compound  symmetry  functional  shear modulus μ [GPa]  modulus of elasticity in tension [GPa]
LiMnPd14S16  Cm  DFT-r2SCAN  29  80
HfGe2MoTe3O2F16  C2  r2SCAN+rVV10  10  27